{"formula": "near-interfacial O_i defect in an a-ZrO2/a-Al2O3 stack", "case": "in a-Al2O3 2.7 Å from interface 1, nearest neighbours 1 Al + 1 O when q = +2, 2 Al + 1 Zr when q = -2", "xc": "HSE06", "remark": "one site in one model; a metastable level; this method missed its lab check", "(+1/0) charge transition level above the VBM of amorphous Al2O3 [eV]": 1.10, "E_CBM(a-Al2O3) − ε(+1/0) [eV]": 4.34}
{"formula": "oxygen-vacancy–hydrogen complex near the interface of an amorphous Al2O3 film on amorphous SiO2", "case": "d_int = 1.7 Å (in a-SiO2, from interface #1)", "xc": "HSE06", "remark": "one site in one model; this method missed its lab check", "(+1/-1) charge transition level above the VBM of amorphous Al2O3 [eV]": 4.90}
{"formula": "near-interfacial In_i defect in an a-Al2O3/a-InGa3Zn2O8 stack", "case": "host a-Al2O3, depth from interface 2: 4.9 Å, bonded neighbors: 5 O at q = +3, 2 O at q = +1", "xc": "HSE06", "remark": "one site in one model; one charge is only metastable; includes a wider rearrangement of the stack; the defect moves or rebonds away from this site; this method missed its lab check", "(+3/+1) charge transition level above the VBM of amorphous Al2O3 [eV]": 2.77, "E_CBM(a-Al2O3) − ε(+3/+1) [eV]": 2.67, "(+2/+1) charge transition level above the VBM of amorphous InGa3Zn2O8 [eV]": 2.93, "E_CBM(a-InGa3Zn2O8) − ε(+2/+1) [eV]": -0.07, "(+2/+1) charge transition level above the VBM of amorphous Al2O3 [eV]": 2.64, "E_CBM(a-Al2O3) − ε(+2/+1) [eV]": 2.79}
{"formula": "O vacancy near the o-HfO2(100)/a-Al2O3 interface", "case": "2.8 Å into orthorhombic HfO2 from interface 2, site bonded to 4 Hf", "xc": "HSE06", "remark": "one site in one model; this method missed its lab check", "(-1/-2) charge transition level above the VBM of amorphous Al2O3 [eV]": 5.06, "E_CBM(a-Al2O3) − ε(-1/-2) [eV]": 0.38}